Crystal; Symmetry; Case; Theory; Remark; Result
D022 vanadium trialuminide; -; -; r²SCAN; -; "volumetric mass density 3.79 g/cm^3; cohesive energy 4.20 eV per atom; N(EF) 0.171 per eV per atom"
lead orthovanadate (Pb3V2O8); No. 166; (0001) slab; r²SCAN; perhaps lowered by a distortion; surface energy 0.32 J m⁻²
AgLaO4Ti; No. 129; -; G₀W₀@r2SCAN (with r2SCAN's spin-orbit coupling added); -; "calculated minimum direct band gap (G0W0+SOC) 3.36 eV; calculated Eg,dir − Eg (G0W0+SOC) 0.28 eV"
U3Co2Ni4; Cmcm; -; r²SCAN; -; formation energy per atom -0.17 eV per atom
BeCdS2; No. 33; -; HSE; -; calculated bandgap energy 3.64 eV
Dy4Hg; No. 166; -; r²SCAN; -; "modulus of rigidity 21 GPa; E-modulus 53 GPa"
Ba4O12TiZr3; No. 107; -; r²SCAN; -; net magnetic moment μ 0.00 μB per atom
alpha-Ga4GeO8; C2/m; -; r2SCAN+rVV10; -; "modulus of rigidity 82 GPa; E-modulus 214 GPa"